Calculated properties

Formula & Case & Theory & Remark & Core-level Ni 2p3/2 binding-energy shift (relative to the substrate's own line) [eV] & Initial-state part of the Ni 2p3/2 shift (relative to the substrate's own line) [eV] & Final-state (screening) part of the Ni 2p3/2 shift (relative to the substrate's own line) [eV] \\
\hline
bare NiSi(010), in the setting Pnma, whose b is the shortest axis & surface Ni atom (bonded to 4 Si, and to Cl of the adsorbate; 0.1 Å above the adsorbate-free surface's top heavy atom) beside reacted AlMeCl2 (split into AlCl2 (on Ni and Si) and CH3 (on Si)), coverage 0.89 per nm² & r2SCAN ΔSCF on r2SCAN+rVV10 geometries & its lab check passed, but had no case like this; the thin slab distorts; the surface is metastable, as it has a lower form; other products may be lower & -0.98 & -0.95 & -0.03 \\